DFT results

gaseous Cu(OMe) | ωB97M-V//PBE0-D3(BJ) | spin multiplicity 2S+1 of the electronic ground state 1
gas-phase dissociative ionization e⁻ + Fe(CO)4(CNMe) → Fe(CO)4 + CNMe⁺ + 2 e⁻, CNMe: methyl isocyanide | PBE0-D3(BJ)//ωB97X-D3(BJ) (remark: the double hybrid and the other functionals disagree; a ground state's spin is unsure) | thermodynamic threshold (T = 0 K) 12.98 eV
the reaction CH2C(O)CHNCH* → CH2C(O)CHNC* + H* on Cu(111) | rev-vdW-DF2 | C-H separation at the saddle point for the dissociating bond 1.60 Å | magnitude of the imaginary vibrational wavenumber at the saddle point, slab kept rigid 942 cm^-1 | total net Bader charge of the adsorbed species in the TS geometry -1.13 e | ΔZPE‡ (forward) -0.18 eV
cyclo[C(C(CH₂)(CH₃))CH(O)CHC(CH₂)CHCH](ads) + O(ads) → cyclo[C(C(CH₂)₂)CH(O)CHC(CH₂)CHCH](ads) + OH(ads) on Ru(0001) | RPBE//rev-vdW-DF2 | energy barrier measured from the isolated adsorbed reactants 1.19 eV
clean NiAl(110), surface Al atom (bonded to 6 Ni and 2 Al, and to N of the adsorbate; 0.2 Å above the adsorbate-free surface's top heavy atom) beside intact adsorbed HNMe2, coverage 1.08 per nm² | PBEsol ΔSCF on r2SCAN+rVV10 geometries (remark: its lab check passed, but had no case like this; its calibration, in a metal, may not carry over) | binding energy E_b of the aluminum 2p3/2 level with respect to the Fermi energy after calibration to one experimental line 72.76 eV
O vacancy near the interface of m-HfO₂(001) on a-SiO₂, 3.4 Å into the amorphous SiO2 from interface 1, at a site bonded to 2 Si | r²SCAN (remark: one site in one model; the same calculation in HSE06 missed its lab check) | effective correlation energy U_eff at charge state +1 -0.46 eV | effective correlation energy U_eff at charge state 0 3.74 eV | effective correlation energy U_eff at charge state -1 -0.07 eV
wurtzite AlN with 8.33% B on the cation sublattice, the B atoms filling neighboring basal planes in turn, stress-free, Al44B4N48 cell, single domain | r²SCAN (remark: not checked against measurements) | stiffness matrix element C11 404 GPa | stiffness matrix element C12 135 GPa | stiffness matrix element C13 110 GPa | stiffness matrix element C33 396 GPa | stiffness matrix element C44 125 GPa
wurtzite aluminium nitride [P6₃mc], chlorine atom occupying a nitrogen lattice site, in its lowest form at each charge | HSE (remark: not checked against measurements) | algebraically smallest eigenvalue of P_ij, the elastic dipole tensor, in the +2 charge state with E_F at the valence-band edge (positive if the crystal expands) 10.2 eV | intermediate principal value of the force dipole tensor (elastic dipole, positive for dilation of the crystal) in the +2 charge state, E_F at the valence band top 10.2 eV | maximum principal elastic dipole, charge +2, E_F − E_VBM = 0 (positive for expansion) 24.7 eV